Simulation summary

MgZn3O4 [R3m], neutral Zn self-interstitial, 32-atom supercell, referenced to the pure elements / optB88-vdW (remark: doubtful: it includes the strain energy of another functional's geometry) / defect formation enthalpy ΔH_f 3.80 eV
Ni2MgSn [Fm-3m], (110) surface, 10.8 Å thin film / r2SCAN / density of states N(E) averaged over approximately E_F ± 0.2 eV 0.530 states/eV per atom
rock-salt ZnO, (001) surface, 10.7 Å thin film / PW91 (remark: doubtful: it includes the strain energy of another functional's geometry) / surface energy γ 0.53 J m-2
InAl3N4 [P3m1], (11-20) surface, 8.0 Å film / PET-OMat-S (machine-learned potential) / surface energy γ 1.63 J m-2
SnGeSSe [Pm], sheet, 1 layer / rev-vdW-DF2 (remark: doubtful) / electron affinity (EA) 4.01 eV
Hf3ZrTi2N6 [C2/m], (100) surface, 4.7 Å thin film / PBEsol / surface energy γ 3.15 J m-2
ZrTiSi2 [Pmc21] / PET-OMat-S (machine-learned potential) / bulk modulus 140 GPa
LiInF4 [Pbcn], (010) surface, 17.6 Å thin film / PBEsol / calculated electronic band gap 3.17 eV